Computed values

compound; space group; theory; electron λ_mfp (300 K, r2SCAN) [nm]
NdAu₂Al₂; P4/nmm; phonons alone in r2SCAN, at 300 K; 6.6
RuRh₃Be₁₆Al₄; P3m1; phonons alone in r2SCAN, at 300 K; 19.8
Lu₃Sc₄MgIr₈; Pmmm; phonons alone in r2SCAN, at 300 K; 85.9
V₆ON₅; P-62m; phonons alone in r2SCAN, at 300 K; 22.6